Calculated properties

Formula, Space group, Case, Method, Calculated band gap in LDA [eV]
BiSn₂Te₂, R3m, compare: mixture, DFT (LDA), 0.00